r²SCAN+U gives Lu2CuO4 [#139] an O 2p orbital occupancy per atom of 5.0 and a DOS-weighted average of E − E_VBM over occupied O 2p states of -2.61 eV. DFT (r2SCAN) predicts that EuYSi2O7 [C2] has a Si 3p orbital occupancy per atom of 0.9, a DOS-weighted average of E − E_VBM over occupied Si 3p states of -4.16 eV, an O 2p orbital occupancy per atom of 5.0 and a DOS-weighted average of E − E_VBM over occupied O 2p states of -2.49 eV. r²SCAN+rVV10 predicts that C12H11Br2HgN3O2 [#2] has a N 2p orbital occupancy per atom of 3.4, a DOS-weighted average of E − E_VBM over occupied N 2p states of -5.26 eV, a H 1s orbital occupancy per atom of 0.6, a DOS-weighted average of E − E_VBM over occupied H 1s states of -6.08 eV, a Br 4p orbital occupancy per atom of 5.5 and a DOS-weighted average of E − E_VBM over occupied Br 4p states of -2.40 eV. DFT (r2SCAN) gives Sc4Fe2In5 [P2/m] an In 5p orbital occupancy per atom of 2.3 and a centroid of the occupied In 5p PDOS (EF = 0) of -2.62 eV. r²SCAN+U predicts that Ac2FeRhO6 [#14] has an Ac 5f orbital occupancy per atom of 0.4, a DOS-weighted average of E − E_VBM over occupied Ac 5f states of -3.53 eV, an O 2p orbital occupancy per atom of 4.8 and a DOS-weighted average of E − E_VBM over occupied O 2p states of -3.51 eV. DFT (r2SCAN) gives MnRh4CuIn2 [#123] a Mn 3d orbital occupancy per atom of 5.4, a centroid of the occupied Mn 3d PDOS (EF = 0) of -2.84 eV, a Rh 4d orbital occupancy per atom of 8.5, a centroid of the occupied Rh 4d PDOS (EF = 0) of -2.14 eV, a Cu 3d orbital occupancy per atom of 9.7 and a centroid of the occupied Cu 3d PDOS (EF = 0) of -2.16 eV. DFT (r2SCAN) predicts that Mg3HfPd12 [#123] has a Hf 5d orbital occupancy per atom of 2.7, a centroid of the occupied Hf 5d PDOS (EF = 0) of -3.17 eV, a Pd 4d orbital occupancy per atom of 9.4 and a centroid of the occupied Pd 4d PDOS (EF = 0) of -2.67 eV. DFT (r2SCAN) gives Ta3Cu3N [Fd-3m] a Ta 5d orbital occupancy per atom of 3.9, a centroid of the occupied Ta 5d PDOS (EF = 0) of -2.83 eV, a Cu 3d orbital occupancy per atom of 9.7, a centroid of the occupied Cu 3d PDOS (EF = 0) of -3.24 eV, a N 2p orbital occupancy per atom of 4.0 and a centroid of the occupied N 2p PDOS (EF = 0) of -6.90 eV. DFT (r2SCAN) gives Ni14IrGe [#38] a Ge 4p orbital occupancy per atom of 3.1 and a centroid of the occupied Ge 4p PDOS (EF = 0) of -5.30 eV. r²SCAN+rVV10 predicts that C10H10AgBF4N4S [#18] has an Ag 4d orbital occupancy per atom of 9.9, a DOS-weighted average of E − E_VBM over occupied Ag 4d states of -1.48 eV, a B 2p orbital occupancy per atom of 0.8, a DOS-weighted average of E − E_VBM over occupied B 2p states of -6.48 eV, a C 2p orbital occupancy per atom of 2.6 and a DOS-weighted average of E − E_VBM over occupied C 2p states of -5.54 eV. DFT (r2SCAN) gives TiRh6Ga [P4/mmm] a Ga 4p orbital occupancy per atom of 2.2 and a centroid of the occupied Ga 4p PDOS (EF = 0) of -3.97 eV. r²SCAN+rVV10 gives Rb2RuBr4F2 [#12] a F 2p orbital occupancy per atom of 5.5 and a DOS-weighted average of E − E_VBM over occupied F 2p states of -4.68 eV. DFT (r2SCAN) gives BaZrGe2O7 [#5] a Ba 5p orbital occupancy per atom of 5.9, a DOS-weighted average of E − E_VBM over occupied Ba 5p states of -9.75 eV, a Zr 4d orbital occupancy per atom of 1.7, a DOS-weighted average of E − E_VBM over occupied Zr 4d states of -2.88 eV, a Ge 4s orbital occupancy per atom of 0.5 and a DOS-weighted average of E − E_VBM over occupied Ge 4s states of -6.88 eV. DFT (r2SCAN) gives Sr2MgIr3Sn4 [#115] an Ir 5d orbital occupancy per atom of 8.3, a centroid of the occupied Ir 5d PDOS (EF = 0) of -2.35 eV, a Sn 5s orbital occupancy per atom of 1.5, a centroid of the occupied Sn 5s PDOS (EF = 0) of -7.82 eV, a Sn 5p orbital occupancy per atom of 3.1 and a centroid of the occupied Sn 5p PDOS (EF = 0) of -3.04 eV. r²SCAN+rVV10 gives TaNb2Te4Se2 [#156] a Ta 5d orbital occupancy per atom of 3.8, a Nb 4d orbital occupancy per atom of 4.3, a centroid of the occupied Nb 4d PDOS (EF = 0) of -2.25 eV, a Te 5s orbital occupancy per atom of 1.8, a centroid of the occupied Te 5s PDOS (EF = 0) of -11.04 eV and a Te 5p orbital occupancy per atom of 4.1. DFT (r2SCAN) gives Ta3GaB2 [P63/mmc] a B 2p orbital occupancy per atom of 2.5 and a centroid of the occupied B 2p PDOS (EF = 0) of -3.20 eV.